Computed values

- Cd₂MgSe₃ in P6₃mc, hexagonal: PBEsol lowest optical phonon at the zone centre (negative if imaginary) 21.38 cm⁻¹, mean lattice thermal conductivity at 300 K 5.236 W/(m K), lattice thermal conductivity across the c axis at 300 K 5.820 W/(m K), lattice thermal conductivity along the c axis at 300 K 4.066 W/(m K), mean lattice thermal conductivity at 300 K with a single isotope of each element 5.356 W/(m K)
- Ga₃CuAs₂Se₂ in P-4m2, tetragonal, at 4.5 GPa: LDA (remark: doubtful: differences from other cells or methods may come from unequal k-meshes, smearings or other settings) lowest optical phonon at the zone centre (negative if imaginary) 40.70 cm⁻¹